When a full inhibitor layer of butanal (bound by butanal → C4H7O* + ½ H2) on bare (110) face of tungsten (supercell area 1.48 nm², surface density 4.0 molecules per nm²) is calculated with r²SCAN+rVV10, the mean length of the C-W bonds to the surface is 2.38 Å, the mean length of the O-W bonds to the surface is 2.09 Å, the mean Bader charge of a molecule's largest adsorbed fragment is -1.17 e and the change in the cell's dipole moment from the uninhibited surface (positive if its positive end points outward) is 0.91 e Å.